At the r²SCAN+D4 level, nitronium nitrate (nitric anhydride) (under 2 GPa) shows an electron effective mass of 7.67 electron masses.
According to r2SCAN, In3Ru [P4_2/mnm, No. 136] has a volume of 22.6 Å³ per atom.